Computed values

HISS predicts that Mg3Y2LuN3O3 (space group C2/m) (on the lattice of Mg3LuSc2N3O3) has a CBM effective mass of 0.27 mₑ.
r2SCAN+D3(BJ) predicts that BiSb3S3 (space group R-3m) (+2% biaxial strain in the (0001) plane) has a calculated band gap Eg of 0.00 eV.
HSE06@PBE gives BaSrZr2O6 (space group Amm2) (-2% biaxial strain in the (100) plane) a calculated smallest direct gap of 5.377 eV.
LDA (VWN) gives NiPtAl2 (space group P4/mmm) (+3% [100]/[001] shear strain) a calculated band gap Eg of 0.00 eV.
r2SCAN-L gives C8H6N2O2Te4 (space group P-1) ((010) in-plane biaxial strain of -3%) a near-Fermi-level density of states (DOS, window half-width ≈ 0.4 eV) of 0.092 states/eV per atom.
DFT-LDA predicts that B2S2O9 (space group C2) (P = 1.5 GPa) has a calculated band gap Eg of 7.24 eV.
MACE-MPA-0 (machine-learned potential) gives ZnSbP (space group P3m1) a cell volume per atom of 20.8 Å³/atom.
BEEF-vdW gives Pd5NiSi6 (space group C2/m) a near-Fermi-level density of states (DOS, window half-width ≈ 0.4 eV) of 0.370 states/eV per atom.
r2SCAN meta-GGA gives Ni8Zn5HgGe2 (space group Cmmm) ((001) in-plane biaxial strain of +2.4%) a cell volume per atom of 12.4 Å³/atom.
DFT (PBEsol) predicts that MgCrF5 (space group C2/c) (spins up-up-down-down) has an average nearest-neighbor distance of 1.895 Å.
rev-vdW-DF2 predicts that SbB2NAs2 (space group Imm2) (P = 1 GPa) has a near-Fermi-level density of states (DOS, window half-width ≈ 0.2 eV) of 0.245 states/eV per atom.
DFT (PBEsol) predicts that Sr3GeH2 (space group Cmcm) has a Debye temperature ΘD from the average sound velocity of 255.9 K.